First-principles data

Ca$_2$MnPd$_7$P$_3$ (space group I$\bar{4}$m2, #119), neutral Vac$_{\mathrm{Pd}}$ (site 1 of 4), supercell size: 26 atoms | GGA-PBEsol | mean outward shift of the defect site's first shell of neighbours: -0.036 Å | largest shift of a host atom: 0.088 Å
Mg$_3$MnN$_3$ (space group P3, #143), neutral Mg$_{\mathrm{Mn}}$, supercell size: 42 atoms | MGGAC (remark: doubtful: the moment doesn't fit the electron count, so bands are partly filled on this k-mesh) | net spin moment of the cell: 2.416 μB | largest spin moment on one atom: 2.119 μB
PbB$_2$ZrO$_6$ (space group R$\bar{3}$, #148), neutral B$_{\mathrm{i}}$, 30-atom cell, chemical potentials of the pure elements | MACE-MPA-0 (machine-learned potential) | formation energy: 2.54 eV
Nb$_2$Pt (space group I4/mcm, #140), (101) slab, slab thickness = 6.0 Å | HISS (remark: doubtful: it includes the strain energy of another functional's geometry) | surface energy: 2.73 J/m²
HfPt$_4$S$_2$Se$_8$ (space group Cm, #8), two-dimensional (2D) nanosheet, 1-layer-thick film | rVV10 | ionization potential: 5.39 eV
Cu$_5$In (space group P$\bar{6}$2m, #189), (10$\bar{1}$0) slab, slab thickness = 7.9 Å | HSE | density of states within about 0.2 eV of the Fermi level: 0.289 states/eV per atom
Sc3Zr (space group P63/mmc), (0001) surface, 10.1 Å film | r²SCAN+D3(BJ)-ATM | density of states within about 0.2 eV of the Fermi level: 1.963 states/eV per atom
tetragonal ADA (H$_6$AsNO$_4$), Sn$_{\mathrm{As}}$, substitution level 1/4 | r²SCAN | lattice constant a: 7.777 Å | lattice constant c: 7.911 Å | mean distance from the doped site to its 4 nearest neighbours: 1.950 Å | change in volume per atom: 6.703 %
neodymium palladium sulfide NdPd3S4 (space group Pm-3n), v_{Nd}[0] center, 32-atom cell | GGA-PBEsol | density of states within about 0.4 eV of the Fermi level: 0.605 states/eV per atom | spin polarisation near the Fermi level: 64.50 % | net spin moment of the cell: 9.018 μB | largest spin moment on one atom: 3.028 μB
ordered Ge$_{0.5}$Si$_{0.5}$O$_2$ (space group Pc, #7), neutral Si$_{\mathrm{Ge}}$, supercell size: 24 atoms | HSE06@PBE | theoretical widest gap near the Fermi level: 6.625 eV | theoretical gap between filled and empty levels: 6.625 eV
CuBSe$_2$ (space group Pna2$_1$, #33), (010) slab, slab thickness = 3.7 Å | GGA-PBEsol | ionization potential: 5.06 eV
Ti$_6$Cr$_2$C$_3$N$_5$ (space group P1, #1), neutral Vac$_{\mathrm{C}}$ (site 1 of 3), supercell size: 32 atoms | vdW-DF2 | density of states within about 0.4 eV of the Fermi level: 0.412 states/eV per atom | spin polarisation near the Fermi level: -6.98 % | net spin moment of the cell: 7.215 μB | largest spin moment on one atom: 2.050 μB
NiCuAl (space group Cmcm), (001) surface, 7.6 Å film | HSE | work function: 4.71 eV
Sr$_4$RuGaO$_8$ (space group Cmmm, #65), neutral Vac$_{\mathrm{Sr}}$ (site 2 of 2), supercell size: 28 atoms | r²SCAN+D3(BJ)-ATM (remark: not the ground state) | theoretical widest gap near the Fermi level: 1.296 eV | theoretical gap between filled and empty levels: 0.000 eV
Ta5Nb2 (space group I4/mmm) | r²SCAN | lattice constant a: 3.301 Å | lattice constant c: 23.16 Å | density: 14.35 g/cm³ | mean distance to the nearest neighbour: 2.858 Å | shortest distance between two atoms: 2.852 Å
FeCo3Sn4 (space group Im-3m) | r²SCAN | net magnetic moment: 0.46 μB per atom
Pd (space group Fm-3m), (311) surface, 10.5 Å film | HSE (remark: doubtful: it includes the strain energy of another functional's geometry) | surface energy: 1.55 J/m² [expt.: Pd (fcc, Fm-3m): mean surface energy = 2.1 J/m²]
α-NaVO$_3$, (110) slab, slab thickness = 13.8 Å | r²SCAN | surface energy: 0.35 J/m²
Pt$_2$AgSe$_3$ (space group P$\bar{3}$m1, #164) | PET-OMat-S+D3(BJ) (machine-learned potential) | volume: 19.9 Å³ per atom
SrW$_2$O$_6$ (space group C2/m, #12), neutral Vac$_{\mathrm{O}}$ (site 1 of 2), 27-atom cell, chemical potentials of the pure elements | r²SCAN | formation energy: 5.62 eV
Cs$_2$PtSSe (space group Imm2, #44), neutral S$_{\mathrm{Se}}$, 35-atom cell, chemical potentials of the pure elements | GGA-PBEsol | formation energy: -0.16 eV
TaSn$_2$Se$_6$ (space group C2/m, #12), two-dimensional (2D) nanosheet, 2-layer | rVV10 (remark: doubtful: the cells may differ in a second way, such as a distortion that only some of them made, so their differences needn't come from the stated change) | density of states within about 0.2 eV of the Fermi level: 0.241 states/eV per atom
ZnGa$_3$Al$_{12}$ (space group P4/mmm, #123), neutral Vac$_{\mathrm{Ga}}$ (site 2 of 2), supercell size: 32 atoms | DFT-LDA | density of states within about 0.4 eV of the Fermi level: 0.401 states/eV per atom
IrRh$_2$NiAl$_4$ (space group R$\bar{3}$m, #166), (10$\bar{1}$0) slab, slab thickness = 3.6 Å | r²SCAN | surface energy: 2.28 J/m²